First-principles data

* Na3Ag3O2I2 [P-4m2], -2% biaxial strain in the (001) plane: PBEsol a-axis length 4.543 Å, c lattice constant 9.195 Å, calculated density 5.936 g/cm3, mean nearest-neighbour distance 2.451 Å, shortest Ag nearest-neighbour distance 2.248 Å, maximum distance from Ag to its first-shell neighbors 2.275 Å
* corundum-type In2O3 [R-3c], +3% biaxial strain in the (0001) plane: PBEsol a-axis length 5.684 Å, c lattice constant 14.10 Å, calculated density 7.011 g/cm3, mean nearest-neighbour distance 2.164 Å, shortest O nearest-neighbour distance 2.164 Å, maximum distance from O to its first-shell neighbors 2.285 Å [measured: unstrained In2O3 (α, corundum, R-3c): a = 5.487, c = 14.51 Å, density = 7.3115 g/cm³]
* ZrSn$_4$S$_{10}$ [P$\bar{3}$m1, no. 164], +0.8% biaxial strain in the (0001) plane: PBE+D3(BJ) a-axis length 3.690 Å, c lattice constant 28.72 Å, calculated density 4.348 g/cm3, mean nearest-neighbour distance 2.584 Å, shortest Zr nearest-neighbour distance 2.569 Å, maximum distance from Zr to its first-shell neighbors 2.569 Å
* BaPtSb [P-6m2]: PBEsol a-axis length 4.537 Å, calculated density 8.736 g/cm3, mean nearest-neighbour distance 2.935 Å [measured: a = 4.535, c = 4.884 Å (ordered AlB2 type)]